Calculated properties

formula  system  functional  number of vacant Mo sites left  number of vacant S sites left  number of atoms left out of place (interstitial, shifted or on another element's site)  number of atoms that took a like atom's site  final distance of the struck atom from its site [Å]
molybdenum(IV) sulfide  primary knock-on sulfur atom, 2H structure, 3-fold Mo coordination, 150 atoms per simulation cell, 0 K, r2SCAN+rVV10 lattice, initial velocity ≈3° from [10-10] and 65° from one of the atom's outgoing bond vectors, along a line missing the Mo 3.7 Å ahead by 1.4 Å, single 15.7 eV recoil event  r2SCAN molecular dynamics  0.00  1  1  0.00  4.1